r²SCAN+rVV10 predicts that CoWP in Pnma has a net spin moment of 0.00 μB/atom.
r²SCAN+D4 gives La2O2(CO3) in C2/c a net spin moment of 0.00 μB/atom.
r²SCAN+U gives Tc2NiO8 in P213 (remark: the magnetic order is undecided) a net spin moment of 0.00 μB/atom.
PBEsol predicts that AlAu6Se2 in P21/m has a net spin moment of 0.00 μB/atom.
r²SCAN gives Sn11Pd12ZrLa12 in Amm2 a net spin moment of 0.01 μB/atom.
r²SCANh predicts that V7HfMnAg7F48 in C2/m (remark: the magnetic order is undecided) has a net spin moment of 0.08 μB/atom.
r²SCAN predicts that KNaLa2AgB3O9 in Ima2 has a net spin moment of 0.00 μB/atom.
r²SCAN predicts that AlPd2O6 in Cmmm has a net spin moment of 0.10 μB/atom.
r²SCAN predicts that YGe2 in Cmcm has a net spin moment of 0.00 μB/atom.
r²SCAN+rVV10 predicts that chalcopyrite cadmium silicon arsenide has a net spin moment of 0.00 μB/atom.
r²SCAN+rVV10 gives AgCd3PdP3O12 in C2/c a net spin moment of 0.00 μB/atom.
r²SCAN+U predicts that URb2Br6 in P21/c (remark: the magnetic order is undecided) has a net spin moment of 0.22 μB/atom.
r²SCAN gives Sr2Ni2BN3 in P4/mmm (remark: the magnetic order is undecided) a net spin moment of 0.16 μB/atom.
r²SCANh predicts that SnCd7P16 in P1 has a net spin moment of 0.00 μB/atom.
r²SCAN gives Ti2CsAs2O in P4/mmm (remark: the magnetic order is undecided) a net spin moment of 0.08 μB/atom.
r²SCAN gives Be2ZrThSi2 in P-3m1 a net spin moment of 0.00 μB/atom.
r²SCAN+rVV10 gives RhInCs2Te2Se2 in P2/m a net spin moment of 0.00 μB/atom.
HSE06 gives Cr2AlGaO6 in R3 a net spin moment of 0.60 μB/atom.
r²SCAN gives GaCu in Pnma a net spin moment of 0.00 μB/atom.
r²SCAN gives ZrSiN in P4/nmm a net spin moment of 0.00 μB/atom.
r²SCAN+rVV10 predicts that Cs2Au2SnS4 in Fddd has a net spin moment of 0.00 μB/atom.
r²SCAN predicts that CoGeO4 in P-421m (remark: the magnetic order is undecided) has a net spin moment of 0.17 μB/atom.
r²SCAN gives In4TiRuB6O18 in P-1 a net spin moment of 0.00 μB/atom.
r²SCAN+rVV10 predicts that BaIr2Ge2 in I4/mmm has a net spin moment of 0.00 μB/atom.